an isolated pair of neutral O and K atoms, lowest electronic state found, spin-unrestricted | scalar-relativistic r2SCAN | S² expectation value at an internuclear distance of 0.1 Å: 3.75 | S² expectation value at an internuclear distance of 0.125 Å: 3.75 | S² expectation value at an internuclear distance of 0.15 Å: 3.75 | S² expectation value at an internuclear distance of 0.2 Å: 3.75 | S² expectation value at an internuclear distance of 0.25 Å: 3.75 | S² expectation value at an internuclear distance of 0.3 Å: 3.75
an isolated pair of neutral He and Y atoms, lowest electronic state found, spin-unrestricted | scalar-relativistic r2SCAN | S² expectation value at an internuclear distance of 1.3 Å: 1.08 | S² expectation value at an internuclear distance of 1.4 Å: 1.13 | S² expectation value at an internuclear distance of 1.5 Å: 1.16 | S² expectation value at an internuclear distance of 1.6 Å: 1.19 | S² expectation value at an internuclear distance of 1.8 Å: 1.24 | S² expectation value at an internuclear distance of 2 Å: 1.25
an isolated pair of neutral Al and Pd atoms, lowest electronic state found, spin-unrestricted | scalar-relativistic r2SCAN | S² expectation value at an internuclear distance of 1.8 Å: 0.76 | S² expectation value at an internuclear distance of 2 Å: 0.76
pair of neutral Cr and Pd atoms in vacuum, lowest state identified, spin-unrestricted SCF | scalar-relativistic r2SCAN | S² expectation value at an internuclear distance of 2 Å: 6.30 | S² expectation value at an internuclear distance of 2.2 Å: 6.50
pair of neutral C and As atoms in vacuum, lowest state identified, spin-unrestricted SCF | scalar-relativistic r2SCAN | S² expectation value at an internuclear distance of 0.125 Å: 0.75 | S² expectation value at an internuclear distance of 0.15 Å: 0.75 | S² expectation value at an internuclear distance of 0.2 Å: 0.75 | S² expectation value at an internuclear distance of 0.25 Å: 0.76 | S² expectation value at an internuclear distance of 0.3 Å: 0.76 | S² expectation value at an internuclear distance of 0.35 Å: 0.75
pair of neutral He and Cu atoms in vacuum, lowest state identified, spin-unrestricted SCF | scalar-relativistic r2SCAN | S² expectation value at an internuclear distance of 1.2 Å: 0.75 | S² expectation value at an internuclear distance of 1.3 Å: 0.75 | S² expectation value at an internuclear distance of 1.4 Å: 0.75 | S² expectation value at an internuclear distance of 1.5 Å: 0.75 | S² expectation value at an internuclear distance of 1.6 Å: 0.75 | S² expectation value at an internuclear distance of 1.8 Å: 0.75
pair of neutral He and Sc atoms in vacuum, lowest state identified, spin-unrestricted SCF | scalar-relativistic r2SCAN | S² expectation value at an internuclear distance of 3.25 Å: 1.22 | S² expectation value at an internuclear distance of 3.5 Å: 1.21
pair of neutral N and Se atoms in vacuum, lowest state identified, spin-unrestricted SCF | scalar-relativistic r2SCAN | S² expectation value at an internuclear distance of 0.4 Å: 3.75 | S² expectation value at an internuclear distance of 0.45 Å: 3.75 | S² expectation value at an internuclear distance of 0.5 Å: 3.75 | S² expectation value at an internuclear distance of 0.6 Å: 3.75 | S² expectation value at an internuclear distance of 0.7 Å: 3.75 | S² expectation value at an internuclear distance of 0.8 Å: 0.76
an isolated pair of neutral B and Cu atoms, lowest electronic state found, spin-unrestricted | scalar-relativistic r2SCAN | S² expectation value at an internuclear distance of 0.1 Å: 2.01 | S² expectation value at an internuclear distance of 0.125 Å: 2.02 | S² expectation value at an internuclear distance of 0.15 Å: 2.02 | S² expectation value at an internuclear distance of 0.2 Å: 2.03 | S² expectation value at an internuclear distance of 0.25 Å: 2.03 | S² expectation value at an internuclear distance of 0.3 Å: 2.03
pair of neutral Zn and Ba atoms in vacuum, lowest state identified, spin-unrestricted SCF | scalar-relativistic r2SCAN | S² expectation value at an internuclear distance of 0.3 Å: 1.00 | S² expectation value at an internuclear distance of 0.35 Å: 1.00 | S² expectation value at an internuclear distance of 0.4 Å: 1.00 | S² expectation value at an internuclear distance of 0.45 Å: 6.00 | S² expectation value at an internuclear distance of 0.5 Å: 6.01 | S² expectation value at an internuclear distance of 0.6 Å: 6.00
an isolated pair of neutral Rb and Bi atoms, lowest electronic state found, spin-unrestricted | scalar-relativistic r2SCAN | S² expectation value at an internuclear distance of 0.35 Å: 2.01 | S² expectation value at an internuclear distance of 0.4 Å: 1.16 | S² expectation value at an internuclear distance of 0.45 Å: 12.01 | S² expectation value at an internuclear distance of 0.5 Å: 12.01 | S² expectation value at an internuclear distance of 0.6 Å: 6.01 | S² expectation value at an internuclear distance of 0.7 Å: 0.00
pair of neutral H and Te atoms in vacuum, lowest state identified, spin-unrestricted SCF | scalar-relativistic r2SCAN | S² expectation value at an internuclear distance of 1.2 Å: 0.76 | S² expectation value at an internuclear distance of 1.3 Å: 0.76 | S² expectation value at an internuclear distance of 1.4 Å: 0.76
pair of neutral Kr and Te atoms in vacuum, lowest state identified, spin-unrestricted SCF | scalar-relativistic r2SCAN | S² expectation value at an internuclear distance of 0.3 Å: 6.03 | S² expectation value at an internuclear distance of 0.35 Å: 6.02 | S² expectation value at an internuclear distance of 0.4 Å: 2.00 | S² expectation value at an internuclear distance of 0.45 Å: 6.01 | S² expectation value at an internuclear distance of 0.5 Å: 6.01 | S² expectation value at an internuclear distance of 0.6 Å: 6.01
an isolated pair of neutral Ti and Sn atoms, lowest electronic state found, spin-unrestricted | scalar-relativistic r2SCAN | S² expectation value at an internuclear distance of 0.25 Å: 2.01 | S² expectation value at an internuclear distance of 0.3 Å: 2.01 | S² expectation value at an internuclear distance of 0.35 Å: 2.01 | S² expectation value at an internuclear distance of 0.4 Å: 0.00 | S² expectation value at an internuclear distance of 0.45 Å: 0.00 | S² expectation value at an internuclear distance of 0.5 Å: 2.01
pair of neutral B and Ni atoms in vacuum, lowest state identified, spin-unrestricted SCF | scalar-relativistic r2SCAN | S² expectation value at an internuclear distance of 0.1 Å: 3.75 | S² expectation value at an internuclear distance of 0.125 Å: 3.75 | S² expectation value at an internuclear distance of 0.15 Å: 3.75 | S² expectation value at an internuclear distance of 0.2 Å: 3.75 | S² expectation value at an internuclear distance of 0.25 Å: 3.75 | S² expectation value at an internuclear distance of 0.3 Å: 3.75
an isolated pair of neutral Hf and Os atoms, lowest electronic state found, spin-unrestricted | scalar-relativistic r2SCAN | S² expectation value at an internuclear distance of 1 Å: 0.41 | S² expectation value at an internuclear distance of 1.1 Å: 0.39 | S² expectation value at an internuclear distance of 1.2 Å: 0.42 | S² expectation value at an internuclear distance of 1.3 Å: 0.44 | S² expectation value at an internuclear distance of 1.4 Å: 0.40 | S² expectation value at an internuclear distance of 1.5 Å: 0.30
pair of neutral Zr and Nb atoms in vacuum, lowest state identified, spin-unrestricted SCF | scalar-relativistic r2SCAN | S² expectation value at an internuclear distance of 0.3 Å: 0.75 | S² expectation value at an internuclear distance of 0.35 Å: 1.76 | S² expectation value at an internuclear distance of 0.4 Å: 0.75 | S² expectation value at an internuclear distance of 0.45 Å: 0.75 | S² expectation value at an internuclear distance of 0.5 Å: 0.75 | S² expectation value at an internuclear distance of 0.6 Å: 0.75
pair of neutral Ar and I atoms in vacuum, lowest state identified, spin-unrestricted SCF | scalar-relativistic r2SCAN | S² expectation value at an internuclear distance of 1.2 Å: 0.75 | S² expectation value at an internuclear distance of 1.3 Å: 0.75 | S² expectation value at an internuclear distance of 1.4 Å: 0.75 | S² expectation value at an internuclear distance of 1.5 Å: 0.75 | S² expectation value at an internuclear distance of 1.6 Å: 0.75 | S² expectation value at an internuclear distance of 1.8 Å: 0.75
pair of neutral Ar and As atoms in vacuum, lowest state identified, spin-unrestricted SCF | scalar-relativistic r2SCAN | S² expectation value at an internuclear distance of 1.1 Å: 0.76 | S² expectation value at an internuclear distance of 1.2 Å: 0.76 | S² expectation value at an internuclear distance of 1.3 Å: 0.76 | S² expectation value at an internuclear distance of 1.4 Å: 0.76 | S² expectation value at an internuclear distance of 1.5 Å: 0.76 | S² expectation value at an internuclear distance of 1.6 Å: 0.76
pair of neutral V and As atoms in vacuum, lowest state identified, spin-unrestricted SCF | scalar-relativistic r2SCAN | S² expectation value at an internuclear distance of 0.25 Å: 0.00 | S² expectation value at an internuclear distance of 0.3 Å: 0.00 | S² expectation value at an internuclear distance of 0.35 Å: 0.00 | S² expectation value at an internuclear distance of 0.4 Å: 0.00 | S² expectation value at an internuclear distance of 0.45 Å: 0.00 | S² expectation value at an internuclear distance of 0.5 Å: 0.00
pair of neutral In and Pt atoms in vacuum, lowest state identified, spin-unrestricted SCF | scalar-relativistic r2SCAN | S² expectation value at an internuclear distance of 0.9 Å: 0.76 | S² expectation value at an internuclear distance of 1 Å: 0.76 | S² expectation value at an internuclear distance of 1.1 Å: 0.76 | S² expectation value at an internuclear distance of 1.2 Å: 0.76 | S² expectation value at an internuclear distance of 1.3 Å: 0.76 | S² expectation value at an internuclear distance of 1.4 Å: 0.76
pair of neutral H and Mg atoms in vacuum, lowest state identified, spin-unrestricted SCF | scalar-relativistic r2SCAN | S² expectation value at an internuclear distance of 0.25 Å: 0.76 | S² expectation value at an internuclear distance of 0.3 Å: 0.76 | S² expectation value at an internuclear distance of 0.35 Å: 0.76 | S² expectation value at an internuclear distance of 0.4 Å: 0.76 | S² expectation value at an internuclear distance of 0.45 Å: 0.76 | S² expectation value at an internuclear distance of 0.5 Å: 0.76
pair of neutral H and Zn atoms in vacuum, lowest state identified, spin-unrestricted SCF | scalar-relativistic r2SCAN | S² expectation value at an internuclear distance of 0.05 Å: 0.76 | S² expectation value at an internuclear distance of 0.07 Å: 0.76 | S² expectation value at an internuclear distance of 0.1 Å: 0.76 | S² expectation value at an internuclear distance of 0.125 Å: 0.76 | S² expectation value at an internuclear distance of 0.15 Å: 0.76 | S² expectation value at an internuclear distance of 0.2 Å: 0.76
an isolated pair of neutral C and Ti atoms, lowest electronic state found, spin-unrestricted | scalar-relativistic r2SCAN | S² expectation value at an internuclear distance of 0.8 Å: 2.00 | S² expectation value at an internuclear distance of 0.9 Å: 2.00 | S² expectation value at an internuclear distance of 1 Å: 0.35 | S² expectation value at an internuclear distance of 1.1 Å: 0.14 | S² expectation value at an internuclear distance of 1.2 Å: 0.03 | S² expectation value at an internuclear distance of 1.3 Å: 0.09
pair of neutral C and Se atoms in vacuum, lowest state identified, spin-unrestricted SCF | scalar-relativistic r2SCAN | S² expectation value at an internuclear distance of 0.125 Å: 2.00 | S² expectation value at an internuclear distance of 0.15 Å: 2.00 | S² expectation value at an internuclear distance of 0.2 Å: 2.00 | S² expectation value at an internuclear distance of 0.25 Å: 2.00 | S² expectation value at an internuclear distance of 0.3 Å: 2.01 | S² expectation value at an internuclear distance of 0.35 Å: 2.00
pair of neutral Mg and Nb atoms in vacuum, lowest state identified, spin-unrestricted SCF | scalar-relativistic r2SCAN | S² expectation value at an internuclear distance of 0.5 Å: 3.76 | S² expectation value at an internuclear distance of 0.6 Å: 0.81 | S² expectation value at an internuclear distance of 0.7 Å: 0.79 | S² expectation value at an internuclear distance of 0.8 Å: 0.78 | S² expectation value at an internuclear distance of 0.9 Å: 0.76 | S² expectation value at an internuclear distance of 1 Å: 3.82
pair of neutral Ar and Ca atoms in vacuum, lowest state identified, spin-unrestricted SCF | scalar-relativistic r2SCAN | S² expectation value at an internuclear distance of 0.5 Å: 1.59 | S² expectation value at an internuclear distance of 0.6 Å: 6.01 | S² expectation value at an internuclear distance of 0.7 Å: 0.78 | S² expectation value at an internuclear distance of 0.8 Å: 6.00 | S² expectation value at an internuclear distance of 0.9 Å: 6.00 | S² expectation value at an internuclear distance of 1 Å: 2.40
pair of neutral Ne and Au atoms in vacuum, lowest state identified, spin-unrestricted SCF | scalar-relativistic r2SCAN | S² expectation value at an internuclear distance of 0.25 Å: 0.75 | S² expectation value at an internuclear distance of 0.3 Å: 0.76 | S² expectation value at an internuclear distance of 0.35 Å: 0.76 | S² expectation value at an internuclear distance of 0.4 Å: 0.75 | S² expectation value at an internuclear distance of 0.45 Å: 0.76 | S² expectation value at an internuclear distance of 0.5 Å: 0.76
pair of neutral Y and Cd atoms in vacuum, lowest state identified, spin-unrestricted SCF | scalar-relativistic r2SCAN | S² expectation value at an internuclear distance of 2.2 Å: 3.76 | S² expectation value at an internuclear distance of 2.4 Å: 3.76 | S² expectation value at an internuclear distance of 2.6 Å: 3.76 | S² expectation value at an internuclear distance of 2.8 Å: 1.35 | S² expectation value at an internuclear distance of 3 Å: 1.32
pair of neutral Co and I atoms in vacuum, lowest state identified, spin-unrestricted SCF | scalar-relativistic r2SCAN | S² expectation value at an internuclear distance of 1.3 Å: 2.01 | S² expectation value at an internuclear distance of 1.4 Å: 2.01 | S² expectation value at an internuclear distance of 1.5 Å: 2.01 | S² expectation value at an internuclear distance of 1.6 Å: 2.01 | S² expectation value at an internuclear distance of 1.8 Å: 2.01 | S² expectation value at an internuclear distance of 2 Å: 2.01
an isolated pair of neutral Na and Ru atoms, lowest electronic state found, spin-unrestricted | scalar-relativistic r2SCAN | S² expectation value at an internuclear distance of 0.5 Å: 0.84 | S² expectation value at an internuclear distance of 0.6 Å: 0.84 | S² expectation value at an internuclear distance of 0.7 Å: 3.82 | S² expectation value at an internuclear distance of 0.8 Å: 1.59 | S² expectation value at an internuclear distance of 0.9 Å: 0.90 | S² expectation value at an internuclear distance of 1 Å: 0.76
pair of neutral Lu and Ir atoms in vacuum, lowest state identified, spin-unrestricted SCF | scalar-relativistic r2SCAN | S² expectation value at an internuclear distance of 1.6 Å: 0.01 | S² expectation value at an internuclear distance of 1.8 Å: 0.00 | S² expectation value at an internuclear distance of 2 Å: 0.00